DFT results

m-hafnium(IV) oxide, Au at an interstitial site, charge +2, spin 1/2, about Ci symmetry, nucleus: O with 1 Au at 2.09 Å and 3 Hf at 2.13 to 2.26 Å, 2.09 Å from the atom with the most spin, mean of 2 alike; DD-PBE0 on HSE06 geometries (remark: this charge is never the stable one); isotropic hyperfine parameter a for ¹⁷O: -37.6 MHz; ¹⁷O anisotropic HFCC A_aniso (A∥ = A_iso + 2A_aniso): -23.9 MHz; eQV_zz/h at the ¹⁷O nucleus: -5.34 MHz; spin density integrated over the atom's Voronoi cell: 0.136 electrons
hafnon (hafnium(IV) silicate), Si vacancy, charge -1, spin 1/2, about C1 symmetry, nucleus: O with 1 O at 1.31 Å and 2 Hf at 2.17 to 2.30 Å, 1.31 Å from the atom with the most spin; PBEsol on HSE06 geometries; isotropic hyperfine parameter a for ¹⁷O: -11.0 MHz; ¹⁷O anisotropic HFCC A_aniso (A∥ = A_iso + 2A_aniso): -48.1 MHz; eQV_zz/h at the ¹⁷O nucleus: -12.8 MHz; spin density integrated over the atom's Voronoi cell: 0.282 electrons
corundum (aluminum(III) oxide), O–H complex (O_i–H_i), charge 0, spin 1/2, about C1 symmetry, nucleus: O with 4 Al at 1.83 to 2.04 Å, 3.81 Å from the atom with the most spin; DD-PBE0 on HSE06 geometries (remark: this charge is never the stable one); isotropic hyperfine parameter a for ¹⁷O: -12.2 MHz; ¹⁷O anisotropic HFCC A_aniso (A∥ = A_iso + 2A_aniso): -3.88 MHz; eQV_zz/h at the ¹⁷O nucleus: 2.61 MHz; spin density integrated over the atom's Voronoi cell: 0.020 electrons
quartz (silicon(IV) oxide) [P3_221], substitutional vanadium on the Si site, charge -1, spin 1, about C2 symmetry, nucleus: O with 2 Si at 1.60 to 1.63 Å, 3.56 Å from the atom with the most spin, mean of 4 alike; DD-PBE0 on HSE06 geometries; isotropic hyperfine parameter a for ¹⁷O: -0.23 MHz; ¹⁷O anisotropic HFCC A_aniso (A∥ = A_iso + 2A_aniso): -0.23 MHz; eQV_zz/h at the ¹⁷O nucleus: -5.50 MHz; spin density integrated over the atom's Voronoi cell: 0.000 electrons
monoclinic HfZrO4 (hafnium zirconate) [Pc], vacancy–Al complex (V_O–Al_Hf), polar orthorhombic phase, Hf and Zr in alternate (001) planes, charge +2, spin 1/2, on the O site with 2 Hf and 2 Zr at a mean 2.19 Å, about C1 symmetry, nucleus: O with 2 Hf at 2.05 to 2.25 Å and 1 Zr at 2.10 Å, 2.62 Å from the atom with the most spin; HSE06; isotropic hyperfine parameter a for ¹⁷O: -15.9 MHz; ¹⁷O anisotropic HFCC A_aniso (A∥ = A_iso + 2A_aniso): -11.3 MHz; eQV_zz/h at the ¹⁷O nucleus: 1.67 MHz; EFG asymmetry parameter η: 0.60; spin density integrated over the atom's Voronoi cell: 0.064 electrons; s-orbital spin population in the atom's PAW sphere: 0.002 electrons
m-zirconium(IV) oxide, substitutional Ge on the Zr site, charge -1, spin 1/2, about C1 symmetry, nucleus: O with 3 Zr at 2.08 to 2.19 Å, 2.57 Å from the atom with the most spin; HSE06 (remark: this charge is never the stable one); isotropic hyperfine parameter a for ¹⁷O: -32.5 MHz; ¹⁷O anisotropic HFCC A_aniso (A∥ = A_iso + 2A_aniso): -4.87 MHz; eQV_zz/h at the ¹⁷O nucleus: -1.08 MHz; EFG asymmetry parameter η: 0.15; spin density integrated over the atom's Voronoi cell: 0.042 electrons; s-orbital spin population in the atom's PAW sphere: 0.004 electrons
periclase (magnesium monoxide), Mg vacancy, charge 0, spin 1, about D4h symmetry, nucleus: O with 5 Mg at 2.14 to 2.23 Å, with the most spin, mean of 2 alike; HSE06 (remark: HSE06, which gave the structure, may spread the hole too far); isotropic hyperfine parameter a for ¹⁷O: -23.4 MHz; ¹⁷O anisotropic HFCC A_aniso (A∥ = A_iso + 2A_aniso): -58.4 MHz; eQV_zz/h at the ¹⁷O nucleus: -14.7 MHz; EFG asymmetry parameter η: 0.00; spin density integrated over the atom's Voronoi cell: 0.787 electrons; s-orbital spin population in the atom's PAW sphere: 0.012 electrons
monoclinic InGaZnO4 (indium gallium zinc oxide) [P2/m], N–Li complex (N_O–Li_Zn), Ga and Zn ordered in rows, charge +3, spin 1/2, on the O site with 2 Ga and 2 Zn at a mean 1.99 Å, about C1 symmetry, nucleus: O with 1 N at 1.32 Å and 2 In at 2.22 to 2.46 Å, 1.32 Å from the atom with the most spin; r2SCAN on HSE06 geometries (remark: in a test radical the isotropic part was over 25% off the all-electron value); isotropic hyperfine parameter a for ¹⁷O: -32.5 MHz; ¹⁷O anisotropic HFCC A_aniso (A∥ = A_iso + 2A_aniso): -34.5 MHz